Within DD-RSH-CAM, a Pt atom occupying a Mo lattice site in 2H-MoTe2 is found to have a full width at half maximum of the emission band at 300 K for hole capture at charge -1 of 0.22 eV.
The reaction CH3* → CH3(g) (desorption of a radical) at a surface In atom at the trench's edge on otherwise clean InAs(001) with the β2(2×4) reconstruction (next to an unterminated As atom, 2.96 nm² supercell) was studied in r²SCAN+rVV10 (remark: not checked against measurements), where its desorption energy, ΔE_des equals 1.26 eV.
The reaction Ti-O + H2 → Ti-H + H-O of one molecule with one Ti-O bond in SrTiO3 in non-crystalline form (at one 1.84 Å bond picked for a low product, with the attacked Ti bonded to 5 O, and the leaving O to 1 Ti and 4 Sr at angles of 89°, 95°, 105° and 159° to the bond) was studied in transition-state theory on r²SCAN+rVV10 (remark: not checked against measurements; a learned potential made the glass; other bonds change too; may be several orders of magnitude too high; the search is unsure in glasses with a metal; reducing the cations instead may be far more favourable; includes the molecule's move from another atom, where it may react more easily; the attacked bond doesn't fully break; no tunnelling or back reaction), where its log10(k/s⁻¹) at 25 °C, with the molecule already next to the bond equals -1.8.
An Y–S defect pair (Y_Hf–S_O) in baddeleyite-type HfO2 (lowest-energy structure taken separately for each charge) was studied in hybrid DFT (HSE06) (remark: not checked against measurements), where its ε(+3/+1) − E_VBM at ΔV/V = -1.5% (hydrostatic) equals 1.709 eV, its ε(+3/+1) − E_VBM at ΔV/V = +1.5% (hydrostatic) equals 1.732 eV, its thermodynamic transition level ε(+3/+1) relative to the valence band maximum under -2% biaxial strain in the (001) plane equals 1.752 eV, its thermodynamic transition level ε(+3/+1) relative to the valence band maximum under +2% biaxial strain in the (001) plane equals 1.740 eV, its (+3/+1) charge transition level above the VBM at -1% strain under uniaxial stress along [100] equals 1.721 eV and its (+3/+1) charge transition level above the VBM at +1% strain under uniaxial stress along [100] equals 1.708 eV.